{"formula": "Ru at the Σ3 (111)[1-10] symmetric tilt grain boundary in fcc Rh", "case": "substituting for Rh on the boundary plane, one solute atom per 0.75 nm²", "xc": "DFT (r2SCAN)", "remark": "this method missed its lab check", "solute segregation energy, referenced to a substitutional site in bulk Rh (negative values favour segregation) [eV]": -0.03}